Formula & Space group & System & Method & Remark & Result \\
\hline
NH2 on GaN(0001) carrying Cl at a 3:4 ratio to the top Ga atoms & - & coverage 0.95 per nm², intact & r²SCAN+rVV10 & distant slab atoms move, so it may depend on the cell's size; the slab has an unscreened polarization field & surface preparation energy (distortion to the adsorption geometry) 0.82 eV; adsorbate strain energy (distortion/interaction analysis) 0.09 eV; adsorbate-surface interaction energy E_int at the adsorbed geometry -2.52 eV; change in nonlocal dispersion energy on adsorption -0.14 eV; ZPE change on adsorption 0.18 eV; ω_max of the adsorbate (harmonic) 3543 1/cm \\
hydroxylated m-HfO2(001) at a bridging OH coverage of 7.6 nm⁻² & - & N atom (in C8H25N4Sn; bonded to 2 C and Sn) of reacted Sn(NMe2)4 (turned into C8H25N4Sn (with H from the slab, on Hf and O)), coverage 0.95 per nm² & PBEsol ΔSCF on r²SCAN+rVV10 geometries & its lab check passed, but had no case like this; other products may be lower & N 1s binding energy (referenced to the vacuum level of the adsorbate-free surface, calibrated to one measured line) 403.13 eV \\
clean iridium (111) surface & - & ordered monolayer of the phosphonic acid C6H6F9O3P (R-PO(OH)2 → RPO3H* + ½ H2, R = 1H,1H,2H,2H-perfluorohexyl) & optB88-vdW on rev-vdW-DF2 geometries & this kind of calculation missed its lab check & most favourable monolayer density in terms of energy per molecule (of 2.24, 2.62 and 3.14) 3.14 molecules/nm² \\
amorphous InGaZnO4 with 6.9 OH per nm² & - & band of the bend of OH bonded to Ga and In (the higher in wavenumber of 2 such; one mode per cell) at the reacting site before the step O-H* + O-MoO2Cl* → (O)2MoO2* + HCl (earlier: MoO2Cl2 binds at O-H and loses Cl as HCl), 1.2 nm² cell & r²SCAN+rVV10 & such values missed their lab check in r2SCAN+rVV10; one small patch, and a learned potential made the glass & vibrational frequency in the harmonic approximation 1107 1/cm; harmonic frequency with H replaced by D 815 1/cm \\
amorphous indium zinc oxide with an atomic In:Zn ratio of 5:1 & - & O atom (neighbours In at 2.07 Å (which has 5 O), In at 2.07 Å (5 O), In at 2.14 Å (5 O)), defect-free, quenched sample 2, 1 eV broadening, energy scale calibrated to ZnO's measured peak & r²SCAN with a full core hole & not checked against measurements; a learned potential made the glass & O K-edge XANES peak height (absolute cross section, peak 1 of 3) 1.05 Mb; peak absorption cross section at the oxygen K edge (2nd peak out of 3) 0.82 Mb; O K-edge XANES intensity at the top of peak 3 of 3 (as a cross section) 0.44 Mb \\
amorphous Ga-Zn oxide (Ga:Zn = 5:1) & - & Ga atom (with a share of the trapped electrons; neighbours O at 1.78, 1.96 and 2.01 Å; nearest metal Ga at 2.38 Å; 3.2 Å from the defect) at interstitial H (charge -1; as a hydroxyl; nearest metals Ga at 2.4 Å, Ga at 2.5 Å, Ga at 2.9 Å, Ga at 3.0 Å and Ga at 3.2 Å) & r2SCAN & not checked against measurements; a learned potential made the glass; metals trap two of the electrons; includes a lasting rearrangement of the glass; without the cell's charged background, about 0.2 eV higher per unit of positive charge; with the core hole its sign may differ & initial-state chemical shift of the Ga 1s binding energy from its mean in the defect-free film -0.44 eV; initial-state gallium 1s core-electron binding energy minus that of the same atom without the defect -0.14 eV \\
amorphous In-Ga-Zn-O (In:Ga:Zn = 1:3:2) & - & O atom (bonded to 1 Ga and 2 Zn at 1.83 to 1.92 Å), defect-free, quenched sample 6 & r²SCAN with semicore states & such values missed their lab check; a learned potential made the glass & ¹⁷O C_Q 4.29 MHz \\
rutile TiO2 & - & Al_Ti-Mg_Ti pair, charge 0, spin 1/2, about C1 symmetry, nucleus: Al with 6 O at 1.77 to 2.04 Å, part of the defect, 2.04 Å from the atom with the most spin & DD-PBE0 on HSE06 geometries & a lower, rearranged state exists & ²⁷Al quadrupolar coupling constant 5.82 MHz; integrated spin magnetization in the atom's Voronoi volume -0.004 electrons \\
theta-Al2O3 & C2/m, no. 12 & vacancy-assisted diffusion of substitutional C on O sites, path: the lowest for long-range travel along one line, charge -2 & DD-r²SCAN & not checked against measurements & E_mig 4.07 eV \\
interstitial Mo in a-SiOₓ with stoichiometry parameter x = 1.75 & - & charge +2, Fermi level at mid-gap, mean over cells' lowest sites & DD-PBE0 on r²SCAN geometries & not checked against measurements; the glass is a bond-switching model & insertion energy relative to an isolated Mo atom 0.63 eV \\
amorphous indium zinc oxide with an atomic In:Zn ratio of 2:1 & - & O atom (of a hydroxyl; neighbours Zn at 1.90 Å (which has 4 O), Zn at 2.18 Å (5 O), Zn at 2.30 Å (5 O); H at 0.972 Å; 0.97 Å from the defect) at interstitial H (charge -1; as a hydroxyl; nearest metals Zn at 2.4 Å, Zn at 2.7 Å, Zn at 2.7 Å, In at 2.8 Å and In at 2.9 Å) & r2SCAN & such values missed their lab check; a learned potential made the glass; it may ionize in a larger cell; metals trap two of the electrons, and in HSE06 such forms are almost never as stable as charge +1; includes a lasting rearrangement of the glass & ¹⁷O C_Q -6.71 MHz; EFG tensor asymmetry 0.44 \\
SiO2(101) (α-cristobalite, 4.9 Cl/nm²) & - & etch step (*O)SiCl3 + HCl(g) + H2O(g) → *OH + H2O(g) + SiCl4(g) (HCl breaking the last Si-O back bond, with H2O as the proton's relay; once the site has reacted with 2 HCl), 1.63 nm² cell & HSE06-D3(BJ)//r²SCAN+rVV10 & - & calculated thin-slab energy gap before the reaction step, taking surface states into account 7.47 eV; energy of the highest occupied state of the initial slab, referenced to vacuum -8.94 eV; E_LUMO (slab, before reaction, vs. vacuum) -1.47 eV; calculated thin-slab band gap including surface states after the reaction step and removal of any gaseous product 7.73 eV; vacuum-referenced energy of the slab's highest occupied state after reaction and desorption of any volatile product -9.24 eV; lowest unoccupied energy level of the slab relative to vacuum after the reaction step and removal of any gaseous product -1.51 eV \\
unfunctionalized (10-10) face of ZnO in the wurtzite structure & - & Mo atom (bonded to 6 F, and to O of the surface) of intact adsorbed MoF6, coverage 0.75 per nm² & HSE06 ΔSCF on r²SCAN+rVV10 geometries & not checked against measurements; at best metastable, as a reacted form is lower; a bond of the surface opens; less sure, as electrons probably drifted into a level that the hole pulls down; less sure for a transition metal in a compound & Mo 3d5/2 binding energy shift relative to Mo bonded to 6 F in gas-phase MoF6 -4.49 eV \\
hydroxylated β-Ga2O3(010) with surface densities of 5.8 nm⁻² terminal OH and 5.8 nm⁻² bridging OH & - & etch step *Ga + *OH + HF(g) + H2O(g) → *Ga-F + H2O(g) + H2O(g) (HF turning OH into H2O, with H2O as the proton's relay), 1.37 nm² cell & r²SCAN+rVV10 & not checked against measurements & simultaneous adsorption energy of both reactant molecules (below zero when bound) -1.49 eV; E(separated products) − E(separated reactants) 0.14 eV; energy of the separated products relative to the separated reactants for the best site found -0.42 eV; ΔE_rxn from isolated reactants to adsorbed products (before desorption) -1.97 eV \\
HfZrO4 & Pc, no. 7 & Mg_Hf-v_O pair, on the O site with 2 Hf + 2 Zr neighbours at a mean 2.19 Å, net spin 1 μB at charge -1 and 0 μB at charge -2, in a metastable form at charge -1 & DD-r²SCAN & - & generalized coordinate change ΔQ, charge states -1/-2 2.39 amu^½ Å; largest single-atom relaxation between charge states -1 and -2 0.11 Å \\
gas-phase ligand exchange MoCp2Cl2 + AlH3 → MoHCpCl2 + AlH2Cp & - & - & r²SCAN-D4//ωB97X-D3(BJ) & not checked against measurements & 298 K enthalpy of the transition structure for elementary step 2 of 2 on the singlet PES relative to infinitely separated reactants -34.7 kJ/mol \\